| compound | case | functional | remark | result |
|---|---|---|---|---|
| amorphous SiO2 with 4.1 Si-CH3 per nm² | C atom (in a molecule with no bond to the surface; bonded to 2 C and 2 Co) of intact adsorbed dicobalt hexacarbonyl tert-butylacetylene, coverage 0.69 per nm² | PBEsol ΔSCF on r2SCAN+rVV10 geometries | its lab check passed, but had no case like this; one small patch, and a learned potential made the glass | core-level C 1s binding energy (from the vacuum level of the adsorbate-free surface, calibrated to one measured line) 289.58 eV |
| gaseous WF2Cl2 | name: dichlorodifluorotungsten | binary-encounter-Bethe (BEB) theory on Hartree-Fock orbitals with an ωB97M-V threshold | not checked against measurements; Hartree-Fock's electronic state may differ from DFT's | electron-impact ionization rate coefficient (Maxwellian electrons, kT = 2 eV) 2.5e-16 m³/s; electron-impact ionization rate coefficient (Maxwellian electrons, kT = 3 eV) 1.9e-15 m³/s; electron-impact ionization rate coefficient (Maxwellian electrons, kT = 5 eV) 1.3e-14 m³/s; electron-impact ionization rate coefficient (Maxwellian electrons, kT = 10 eV) 7.1e-14 m³/s |
| one Mn atom on free-standing monolayer 1H-MoTe2 with one Mo vacancy | at its deepest site | r2SCAN+rVV10 | - | distance from the sheet's mid-plane 0.00 Å; Bader charge of Mn 0.71 e; Hirshfeld moment of Mn 2.95 μB; net spin moment 1 μB; shortest Mn-Te distance 2.64 Å |
| *CH₃ → *CH₂ + *H over Ru(0001) | - | optB88-vdW//rev-vdW-DF2 | the same calculation in rev-vdW-DF2 missed its lab check | activation barrier from the adsorbed reactant 0.49 eV |